Computed values

Calculations on orthorhombic VCdCuO4 (space group Cmcm) (wavelength: 450) with HSE06 with independent particles yield an independent-particle optical dielectric constant from the HSE06 band structure of 4.87.